Calculated properties

MgNi2Al (P4/mmm), (110) surface, 6.1 Å film
functional: r²SCAN
vacuum work function: 4.4 eV

rhombohedral ordered Ca3Si0.5Ge0.5N3 (R3)
functional: LDA
volume: 15 Å^3/atom

Y5PtAu4 (P4/mmm), (101) surface, 10.4 Å film
functional: MS-PBEl
vacuum work function: 3.5 eV

trigonal zirconium boride (ZrB2) (P-3m1), Ni incorporated on the Zr sublattice (Ni(Zr)), 1/18 substitution
functional: GGA-PBEsol
ΔE_sub: 4.9 eV

hexagonal LaRhGa (11-20) surface (P6_3/mmc), film 8.7 angstroms in thickness
functional: HSE
computed bandgap energy: 0.0 eV

rhombohedral Ir3Cu2 (R-3m)
functional: GGA-PBEsol
C33: 450.8 GPa
C44: 98.09 GPa
ν (Hill average): 0.302
longitudinal acoustic velocity (polycrystalline average): 5.104 km s⁻¹
polycrystalline transverse sound velocity: 2.720 km s⁻¹
Debye temperature from elastic wave velocities: 382.9 K

Fe4Co4PtNi (Amm2), (010) surface, 5.4 Å film
functional: HSE
vacuum work function: 4.3 eV

CsCl-type CoFe
functional: r²SCAN
electronic DOS in a window of about ±0.4 eV centered on the Fermi energy: 0.412 states/eV per atom
spin polarization around the Fermi energy: -35.92 %
maximum site-projected spin moment: 3.092 μ_B
experimental value: ordered moment = 3 μB (B2, for Fe, ordered alloy, approximate value, polarised neutron diffraction)